Simulation summary

When CuRhS2O8 [C2/m] is calculated with DFT (r2SCAN), the states at the Fermi level is 0.086 per eV per atom.
We ran DFT (r2SCAN) on Fe6SrGe6 [P6/mmm] and found that its states at the Fermi level is 0.26 per eV per atom.
We ran DFT (r2SCAN) on In2Cu5Ca [Immm] and found that its states at the Fermi level is 0.34 per eV per atom.
We ran DFT (r2SCAN) on MnMoSrP2 [I-4m2] and found that its states at the Fermi level is 0.49 per eV per atom.
When Y8P3OSe4 [R-3m] is calculated with DFT (r2SCAN), the states at the Fermi level is 0.31 per eV per atom.
We ran r2SCAN+rVV10 on EuSe [Pm-3m] and found that its states at the Fermi level is 0.24 per eV per atom.
When Al2GaAg5 [Immm] is calculated with DFT (r2SCAN), the states at the Fermi level is 0.28 per eV per atom.
We ran DFT (r2SCAN) on Bi2Sn2InPt7 [I4/mmm] and found that its states at the Fermi level is 0.49 per eV per atom.
We ran DFT (r2SCAN) on AlY4Te [Pnma] and found that its states at the Fermi level is 0.70 per eV per atom.
We ran DFT (r2SCAN) on ScCu4Al [F-43m] and found that its states at the Fermi level is 0.12 per eV per atom.
We ran r2SCAN+rVV10 on Mo6LaTe8 [R-3] and found that its states at the Fermi level is 0.63 per eV per atom.
When MnAg7F12 [P-1] is calculated with r2SCAN+U, the states at the Fermi level is 0.13 per eV per atom.
We ran DFT (r2SCAN) on Ir5Pt [Cmmm] and found that its states at the Fermi level is 1.03 per eV per atom.
We ran DFT (r2SCAN) on BaNiGa4 [Pmma] and found that its states at the Fermi level is 0.32 per eV per atom.
When CuNbTi2 [P4/mmm] is calculated with DFT (r2SCAN), the states at the Fermi level is 1.06 per eV per atom.
When Sc4BCl6 [Pbam] is calculated with DFT (r2SCAN), the states at the Fermi level is 0.37 per eV per atom.
When ZnNi8Co2 [C2/m] is calculated with DFT (r2SCAN), the states at the Fermi level is 0.82 per eV per atom.
When AlNi2Sc3 [Fd-3m] is calculated with DFT (r2SCAN), the states at the Fermi level is 0.69 per eV per atom.
We ran DFT (r2SCAN) on Ti2RuIn [P4/mmm] and found that its states at the Fermi level is 0.85 per eV per atom.
We ran r2SCAN+rVV10 on SnGaTlSe3 [Cmcm] and found that its states at the Fermi level is 0.008 per eV per atom.
When BiSc2Yb [Cmcm] is calculated with r2SCAN+rVV10, the states at the Fermi level is 0.64 per eV per atom.
When GaNi2Si3 [C2221] is calculated with DFT (r2SCAN), the states at the Fermi level is 0.15 per eV per atom.
When SnGa3Cu4Y2 [P-4m2] is calculated with DFT (r2SCAN), the states at the Fermi level is 0.41 per eV per atom.
We ran DFT (r2SCAN) on GaAu2Ag6 [C2/m] and found that its states at the Fermi level is 0.27 per eV per atom.